Q: What does r²SCAN give for orthorhombic Ti6RuRh5 [Immm]?
A: The real relative permittivity (n² − k²) at 633 nm is 5.5 and the ε2 at 633 nm is 15.

Q: What does r²SCAN give for orthorhombic ScNiRu [Imma]?
A: The ħω_p is 3.92 eV, the root-mean-square Fermi velocity is 3.19 ×10⁵ m/s, the ρ·λ is 11.4 ×10⁻¹⁶ Ω m², the ħω_p,min is 2.94 eV, the plasma frequency along the direction where it is highest is 5.02 eV and the figure of merit ρλ along the optimal transport axis is 7.59 ×10⁻¹⁶ Ω m².

Task: estimate the r²SCAN result for VNiRhIr [Pmmm].
Answer: dNN(Ni–Rh) 2.60 angstrom and dNN(V–Ir) 2.60 angstrom

Q: What does r²SCAN give for orthorhombic Ba2PtAuIn4 [Amm2]?
A: The dNN(Pt–In) is 2.78 angstrom, the dNN(Au–In) is 2.82 angstrom, the dNN(Ba–Pt) is 3.35 angstrom and the dNN(Ba–Au) is 3.41 angstrom.

Task: estimate the r2SCAN+rVV10 result for monoclinic ordered Mg0.5Hg0.5Cl2 [C2/m].
Answer: calculated VBM–CBM gap 2.85 eV

Q: What does r²SCAN give for SrCaMg [I4mm]?
A: The N_4d(EF) of Sr in states/(eV·Sr atom) is 1.38 and the N_3d(EF) of Ca in states/(eV·Ca atom) is 0.98.

Q: What does r2SCAN+rVV10 give for triclinic (C4H10N2)(C6H6O2) [P-1]?
A: The average electron effective mass is 2.80 m₀.

Task: estimate the r²SCAN result for Y2Ni4GaSi3 [P-4m2].
Answer: N_4d(EF) of Y in states/(eV·Y atom) 0.65, N_3d(EF) of Ni in states/(eV·Ni atom) 0.57, N_4s(EF) of Ga in states/(eV·Ga atom) 0.031, N_4p(EF) of Ga in states/(eV·Ga atom) 0.35 and N_3p(EF) of Si in states/(eV·Si atom) 0.36

Q: What does r2SCAN+U+rVV10 shifted to the HSE06 gap give for trigonal RbMgMoCl6 [P312]?
A: The optical absorption edge at 1 μm⁻¹ (direct transitions only) is 4.16 eV, the calculated optical absorption onset relative to Eg is 0.43 eV, the optical absorption edge at 10 μm⁻¹ (direct transitions only) is 5.32 eV, the absorption coefficient at 589 nm from direct transitions is 0.00 per μm and the theoretical maximum power conversion efficiency of a 0.5 μm thick solar cell from direct absorption is 0.0 %.

Q: What does r2SCAN+U give for rhombohedral MgMnGa2O6 [R3]?
A: The density of states effective mass for electrons is 7.3 m₀, the conduction band effective density of states Nc at 300 K is 5e+20 cm⁻³, the energy of the next same-spin conduction band above the lowest conduction band is 0.10 eV, the mh* is 8.4 m₀, the density-of-states mass md* for holes is 11 m₀ and the NV (300 K) is 9.7e+20 cm⁻³.

Task: estimate the r2SCAN+U result for Tl2Ni2TeO6 [C2/m].
Answer: mean Bader effective charge QB of Tl 0.76 e, mean Bader effective charge QB of Ni 1.31 e, mean Bader effective charge QB of Te 3.31 e and mean Bader effective charge QB of O -1.24 e

Q: What does r²SCAN give for monoclinic Pd2Au3Ga2 [C2/m]?
A: The electronic DOS at the Fermi energy is 0.29 per eV per atom.

Task: estimate the HSE06 result for tetragonal KLi2VO4 [I-42m].
Answer: calculated smallest direct gap 5.51 eV and calculated band gap in the presence of spin-orbit coupling 5.49 eV

Task: estimate the r²SCAN result for monoclinic CsKLiH3 [P21/m].
Answer: Cs-site Vzz -8.61 ×10²¹ V/m², ηQ(Cs) 0.22, Cs quadrupolar coupling magnitude 0.714 MHz, frequency of the uppermost Cs NQR line 0.152 MHz, K-site Vzz 1.19 ×10²¹ V/m² and ηQ(K) 0.80

Task: estimate the r²SCAN result for tetragonal Hf5Fe4Pd [P4/mmm].
Answer: dNN(Hf–Fe) 2.68 angstrom and dNN(Hf–Pd) 2.87 angstrom

Q: What does r2SCAN+rVV10 give for KCuPu2Cl8 [P-1]?
A: The energy above the hull (EAH) is 66 meV per atom, the atomisation energy per atom is 4.03 eV/atom, the calculated density is 4.49 g cm⁻³ and the ΔEf with SOC is -2.093 eV/atom.

Q: What does r²SCAN give for wurtsalt ZnZrN2?
A: The modulus of rigidity (G) is 88.9 GPa, the Young's modulus is 231 GPa, the Poisson's ratio is 0.30, the calculated density is 6.24 g cm⁻³, the B is 193 GPa and the elastic anisotropy (universal index) is 0.86.

Q: What does HSE06 give for Bi2MoSbO8 [Cmmm]?
A: The calculated VBM–CBM gap is 1.68 eV.

Q: What does HSE06 give for Sr3VBr8 [C222]?
A: The calculated smallest direct gap is 4.25 eV.

Q: What does r2SCAN+rVV10 give for CsNaTeCl6 [P312]?
A: The mh (∥ ab) is 32 m₀ and the effective hole mass along the crystallographic c axis is 10 m₀.

Q: What does r2SCAN shifted to the HSE06 gap give for trigonal Rb2LiAlH6 [P-3m1]?
A: The optical absorption edge at 1 μm⁻¹ (direct transitions only) is 5.07 eV, the calculated optical absorption onset relative to Eg is 1.53 eV, the optical absorption edge at 10 μm⁻¹ (direct transitions only) is 5.65 eV, the absorption coefficient at 589 nm from direct transitions is 0.00 per μm and the theoretical maximum power conversion efficiency of a 0.5 μm thick solar cell from direct absorption is 0.0 %.

Q: What does HSE06 give for monoclinic BiGaCrO5 [C2/c]?
A: The max abs(m) in Cr atomic spheres is 1.74 μ_B and the max abs(m) in O atomic spheres is 0.11 μ_B.

Q: What does r²SCAN give for orthorhombic LaMnSi2 [Pnma]?
A: The 5d-projected electron count per La site in the occupied bands is 2.4, the mean energy of the filled lanthanum 5d states measured from the Fermi level is -2.64 eV, the 4f-projected electron count per La site in the occupied bands is 0.2, the mean energy of the filled lanthanum 4f states measured from the Fermi level is -1.84 eV, the 3d-projected electron count per Mn site in the occupied bands is 5.7 and the mean energy of the filled manganese 3d states measured from the Fermi level is -2.76 eV.

Q: What does HSE06 give for K4ReO5 [I4]?
A: The calculated smallest direct gap is 2.17 eV.